Calculated properties

According to ωB97M-V//ωB97X-D3(BJ), the gas-phase dissociative electron attachment e⁻ + LaMeCl2 → LaCl2 + CH3⁻ (remark: not checked against measurements) has a thermochemical threshold energy at 0 K of 2.82 eV.

According to PBEsol on r2SCAN geometries, the mean line of the regular Ti atoms inside the electrode in a stack of m-phase ZrO2(010) film between TiN(001) contacts with 5.5 added oxygen atoms per square nanometer (remark: one small model of the interface) has a standard deviation over atoms of the initial-state Ti 2p shift of 0.02 eV.

At the r2SCAN meta-GGA level, an O atom (bonded to 2 In and 1 Zn; 2.62 Å from the defect) at an O vacancy (charge +2; the missing O was bonded to 1 In and 2 Ga; nearest metals In at 2.1 Å, Ga at 2.6 Å, Ga at 2.6 Å, In at 3.3 Å and Zn at 3.4 Å) in amorphous InGaZnO4 of low density (5.53 g/cm³) (remark: such values missed their lab check; a learned potential made the glass; the sign means little, as η is near 1) shows a quadrupole coupling C_Q of ¹⁷O of -4.37 MHz and a field-gradient asymmetry η of 0.98.

At the optB88-vdW on rev-vdW-DF2 geometries level, an ordered monolayer of the phosphonic acid C11H23O3P (R-PO(OH)2 → RPO3H* + H*, R = undec-10-enyl, H* on a surface anion) on uncoated Cu2O(111) substrate (remark: not checked against measurements; a non-stoichiometric surface may be more stable; a small difference, which magnifies errors; at one density or more, not every molecule is bonded to the surface; at one density or more, protons moved, so the layer isn't quite the equation's product; at one density or more, includes a rearrangement of the surface) shows a reaction energy per added molecule (on going from 3.23 to 4.84 per nm², negative if favourable) of -2.8 eV.

According to optB88-vdW//r2SCAN+rVV10, the reaction [C2H5O]* + HfCl4 → Cl* + [C2H5O]HfCl3 at a full inhibitor layer of ethanol (bound by EtOH → C2H5O* + ½ H2; 6.7 per nm²) on clean (100) surface of TiN (surface cell area 1.78 nm²) (remark: not checked against measurements) has a reaction energy (from the separated reactants to the separated products) of 0.29 eV.

At the ωB97M-V//PBE0-D3(BJ) level, the gas-phase reaction AlMe2(NMe2) → AlMe(NMe2) + Me (remark: not checked against measurements) shows a bond dissociation enthalpy at 298 K of 362.5 kJ/mol, a Gibbs energy of reaction at 298 K and 1 bar of 316 kJ/mol, a Gibbs energy of reaction at 500 K and 1 bar of 284 kJ/mol and a Gibbs energy of reaction at 700 K and 1 bar of 251 kJ/mol.

According to transition-state theory on r2SCAN+rVV10, the reaction SnCl2(g) + H* → SnHCl2* (insertion in a surface bond) at a surface Si atom on (110)-oriented Si surface capped with H atoms (cell area 1.25 nm²) (remark: not checked against measurements) has a log10 of the rate of crossing the barrier in s⁻¹ (from the gas at 1 Torr, per free site, 400 °C) of -7.0, a log10 of the rate of crossing the barrier in s⁻¹ (from the gas at 1 Torr, per free site, 600 °C) of -5.0, a log10 of the rate of crossing the barrier in s⁻¹ (from the gas at 1 Torr, per free site, 800 °C) of -3.7, a log10 of the rate of crossing the barrier in s⁻¹ (from the gas at 1 Torr, per free site, 1000 °C) of -2.8, a log10 of the rate constant of crossing the barrier in s⁻¹ (from the adsorbed state, 400 °C) of 0.4 and a log10 of the rate constant of crossing the barrier in s⁻¹ (from the adsorbed state, 600 °C) of 3.2.

According to r2SCAN + transition-state theory with r2SCAN vibrations, the Si vacancy on Si-terminated C40 NbSi2(10-10) (top atoms shifted to the lowest form found in the cut's own cell) (remark: this method missed its lab check on pure metals' adatoms) has a log10 of the defect's own diffusion coefficient in cm²/s at 300 °C (along [010]) of -10.1, a log10 of the surface mass-transport diffusivity δD in cm³/s at 100 °C (along [010], stoichiometric crystal) of -27.7, a log10 of the surface mass-transport diffusivity δD in cm³/s at 300 °C (along [010], stoichiometric crystal) of -21.4 and a log10 of the surface mass-transport diffusivity δD in cm³/s at 400 °C (along [010], stoichiometric crystal) of -19.7.

According to PBEsol on r2SCAN geometries, Cu on Pt's site at the coherent twin boundary on (111) in Pt in Fm-3m (remark: not checked against measurements) has a segregation energy (on the site nearest the fault plane, negative if bound) of 0.030 eV and a segregation energy (on the lowest site near the fault, negative if bound) of -0.012 eV.

According to RPBE + dilute-defect thermodynamics, HfAl in Cmcm (0.2 at.% excess Al) (remark: the same calculation in r2SCAN missed its lab check on diffusion in compounds) has an effective activation energy at 300 °C of diffusion by the Al interstitial, formation plus migration (along b) of 3.87 eV.

At the r2SCAN ΔSCF on r2SCAN+rVV10 geometries level, a Cl atom (bonded to Mo, and to Zr of the surface; accepting an H bond from O) of intact adsorbed MoO2Cl2 on ZrO2(-111) (monoclinic, hydroxylated, bridging OH at 4.5 nm⁻²) (adsorbate coverage of 0.75 per nm²) (remark: not checked against measurements; a bond of the surface opens) shows a core-level Cl 2p3/2 binding-energy shift (relative to Cl bonded to Mo in gaseous MoO2Cl2) of -3.51 eV, an initial-state part of the Cl 2p3/2 shift (relative to Cl bonded to Mo in gaseous MoO2Cl2) of -2.13 eV and a final-state (screening) part of the Cl 2p3/2 shift (relative to Cl bonded to Mo in gaseous MoO2Cl2) of -1.38 eV.

According to rev-vdW-DF2, NH2 adsorbed on Rh(211) has a net Bader charge on the adsorbate of -0.24 e, a work function change on adsorption (one adsorbate per 1.07 nm²) of -0.43 eV and a highest harmonic wavenumber of the adsorbate of 3447 cm-1.

At the PBEsol + Landauer transport level, the Σ5 (001) twist grain boundary in bcc Ta (remark: the same calculation in r2SCAN missed its lab check) shows a specific resistance of 1.18 fΩ m², a mean electron reflection probability of 68.2 % and a Landauer conductance per area of 0.5764 ×10¹⁵ S/m².

At the r2SCAN meta-GGA level, monoclinic AgMo6Te6 in C2/m (crystal structure from r²SCAN, cell edges b, c, a in order of increasing length) (remark: without dispersion, so weakly bound layers or chains may lie too far apart) shows a product ρλ of resistivity and mean free path (constant mean free path, from the conductivity's mean over directions) of 72.2 ×10⁻¹⁶ Ω m².

According to r2SCAN meta-GGA, Al on Mo's site paired with one Mo vacancy in Al5Mo in R-3c (remark: this method missed its lab check on diffusion in compounds; uses lower magnetic states in which it wasn't relaxed) has an effective formation energy (stoichiometric crystal at 300 °C) of 2.08 eV.

At the r2SCAN+rVV10 level, lanthanum-substituted ZrO2 in the ferroelectric o-phase (Pca21) with a cation doping level of 6.25%, a compensating vacancy concentration of 1.56% of O sites and sequential dopant filling of adjacent (001) cation layers (stress-free Zr30La2O63 cell, monodomain, 1 = long axis, 3 = polarization direction with fluorite as the nonpolar reference) (remark: not checked against measurements) shows an elastic constant C11 of 345 GPa, an elastic constant C22 of 342 GPa, an elastic constant C33 of 325 GPa, an elastic constant C23 of 100 GPa, an elastic constant C13 of 105 GPa and an elastic constant C12 of 136 GPa.

According to r2SCAN meta-GGA, an O atom (neighbours Zn at 1.98 Å (which has 4 O), Ga at 2.04 Å (5 O), In at 2.20 Å (5 O), Zn at 2.20 Å (5 O); 2.57 Å from the defect) at interstitial H (charge -1; as H on metal; nearest metals Zn at 1.8 Å, In at 1.8 Å, Ga at 2.6 Å, Zn at 2.9 Å and Zn at 3.0 Å) in amorphous 1:3:2 indium-gallium-zinc oxide (remark: not checked against measurements; a learned potential made the glass; usually not the lowest form at this charge; without the cell's charged background, about 0.2 eV higher per unit of positive charge; with the core hole its sign may differ) has an initial-state O 1s binding-energy shift (relative to its element's mean in the defect-free film) of -0.64 eV and an initial-state O 1s binding-energy shift (relative to the same atom without the defect) of -0.41 eV.

At the PBEsol ΔSCF on r2SCAN+rVV10 geometries level, a C atom (in C2H5S; bonded to 2 H, C and S) of reacted EtSH (split into C2H5S (on Co) and H (on Co)) on bare Co(0001) slab (adsorbate coverage of 1.19 per nm²) (remark: its lab check passed, but had no case like this; other products may be lower) shows a core-level C 1s binding energy (from the Fermi level, calibrated to one measured line) of 284.85 eV.

At the r2SCAN meta-GGA level, B diffusing interstitially in hexagonal Ti in P63/mmc (at the top of the highest barrier on the 3D diffusion pathway, 6 Ti neighboring B) shows a vibrational energy ħω of B in the fixed host (lower of two modes across the path) of 52 meV and a vibrational energy ħω of B in the fixed host (higher of two modes across the path) of 85 meV.

According to LAK on r2SCAN geometries, an O atom (bonded to 4 In; 2.65 Å from the defect) at interstitial H (charge -1; as a hydroxyl; nearest metals Ga at 2.4 Å, In at 2.4 Å, Zn at 2.6 Å, In at 2.8 Å and In at 3.1 Å) in amorphous In-Ga-Zn oxide (In:Ga:Zn = 10:1:1) (remark: such values missed their lab check; a learned potential made the glass; metals trap two of the electrons, and in HSE06 such forms are almost never as stable as charge +1; includes a lasting rearrangement of the glass) has a quadrupole coupling C_Q of ¹⁷O of -2.99 MHz.

According to PBEsol ΔSCF on r2SCAN+rVV10 geometries, a C atom (in C5H7O2; bonded to H and 2 C) of reacted acetylacetone (enol) (split into C5H7O2 (on Hf) and H (on O)) on clean (001)-oriented monoclinic HfO2 surface (adsorbate coverage of 0.95 per nm²) (remark: not checked against measurements; the surface is metastable, as it has a lower form; other products may be lower) has a core-level C 1s binding-energy shift (relative to C bonded to H and 2 C in gaseous Hacac) of 0.33 eV.

At the RPBE level, N at the coincidence-site-lattice interface Ru(0001)/bcc Ta(110) (1 solute per 0.76 nm², 6:5 surface unit cell match, twist angle 19.5°, Ta strain 0.2% and -1.8%) (remark: the same calculation in r2SCAN missed its lab check; an idealized interface, with no sites tried inside the Ta; the conductor would break within itself first) shows a Rice-Wang change in the work of separation per solute atom (negative if embrittling) (solute on the Ru fracture surface) of 0.53 eV.

At the ωB97M-V//ωB97X-D3(BJ) level, the TeBr + Br⁺ + 2e⁻ channel in the electron ionization of gas-phase TeBr2 (remark: not checked against measurements) shows a thermochemical threshold energy at 0 K of 13.64 eV.

According to harmonic transition-state theory on rev-vdW-DF2, SiH4(a) + I(a) → SiH3(a) + HI(a) on TaSi2(10-12) (Si-terminated) (remark: this method missed its lab check on barriers; the surface itself rearranges; the barrier may be far too high, as the path may not begin at the reactant's lowest pose) has a log10 of the forward rate constant in s⁻¹ (200 °C, per site at unit coverages) of -1.9, a log10 of the forward rate constant in s⁻¹ (300 °C, per site at unit coverages) of 0.9 and a log10 of the forward rate constant in s⁻¹ (400 °C, per site at unit coverages) of 2.9.